Simulation summary

compound & case & functional & remark & result \\
\hline
an isolated pair of neutral Si and Ar atoms & lowest electronic state found, head-on collision, by centre-of-mass energy & scalar-relativistic Hartree-Fock & not checked against measurements & minimum internuclear distance at a collision energy of 1000 eV 0.4282 Å; minimum internuclear distance at a collision energy of 3000 eV 0.2623 Å \\
isolated neutral As–Cs diatomic system & lowest-energy electronic solution found, head-on encounter, energy as E_CM & scalar-relativistic r²SCAN & not checked against measurements & minimum internuclear distance at a collision energy of 1 eV 2.275 Å; minimum internuclear distance at a collision energy of 3 eV 2.055 Å; minimum internuclear distance at a collision energy of 10 eV 1.784 Å; minimum internuclear distance at a collision energy of 30 eV 1.514 Å; minimum internuclear distance at a collision energy of 100 eV 1.199 Å; minimum internuclear distance at a collision energy of 300 eV 0.924 Å \\
isolated neutral Nb–Pd diatomic system & lowest-energy electronic solution found, head-on encounter, energy as E_CM & scalar-relativistic PBE0 & not checked against measurements & minimum internuclear distance at a collision energy of 1000 eV 0.684 Å; minimum internuclear distance at a collision energy of 3000 eV 0.4842 Å \\
isolated neutral Mn–Ta diatomic system & lowest-energy electronic solution found, head-on encounter, energy as E_CM & scalar-relativistic LDA & not checked against measurements; lacks spin-orbit coupling, which matters here & minimum internuclear distance at a collision energy of 1 eV 1.471 Å; minimum internuclear distance at a collision energy of 3 eV 1.435 Å; minimum internuclear distance at a collision energy of 10 eV 1.349 Å; minimum internuclear distance at a collision energy of 30 eV 1.217 Å; minimum internuclear distance at a collision energy of 100 eV 1.023 Å \\
isolated neutral Li–Bi diatomic system & lowest-energy electronic solution found, head-on encounter, energy as E_CM & scalar-relativistic PBE0 & not checked against measurements & minimum internuclear distance at a collision energy of 300 eV 0.573 Å; minimum internuclear distance at a collision energy of 1000 eV 0.3695 Å; minimum internuclear distance at a collision energy of 3000 eV 0.2299 Å \\
isolated neutral He–Ba diatomic system & lowest-energy electronic solution found, head-on encounter, energy as E_CM & scalar-relativistic CCSD(T) & not checked against measurements & minimum internuclear distance at a collision energy of 1 eV 2.092 Å; minimum internuclear distance at a collision energy of 3 eV 1.731 Å; minimum internuclear distance at a collision energy of 10 eV 1.362 Å; minimum internuclear distance at a collision energy of 30 eV 1.025 Å; minimum internuclear distance at a collision energy of 100 eV 0.720 Å; minimum internuclear distance at a collision energy of 300 eV 0.489 Å \\
an isolated pair of neutral Xe and Pt atoms & lowest electronic state found, head-on collision, by centre-of-mass energy & scalar-relativistic Hartree-Fock & not checked against measurements & minimum internuclear distance at a collision energy of 300 eV 1.037 Å; minimum internuclear distance at a collision energy of 1000 eV 0.775 Å; minimum internuclear distance at a collision energy of 3000 eV 0.569 Å \\
isolated neutral Ca–Pt diatomic system & lowest-energy electronic solution found, head-on encounter, energy as E_CM & scalar-relativistic ωB97M-V & not checked against measurements; lacks spin-orbit coupling, which matters here & minimum internuclear distance at a collision energy of 1 eV 1.761 Å; minimum internuclear distance at a collision energy of 3 eV 1.682 Å; minimum internuclear distance at a collision energy of 10 eV 1.524 Å; minimum internuclear distance at a collision energy of 30 eV 1.326 Å; minimum internuclear distance at a collision energy of 100 eV 1.078 Å \\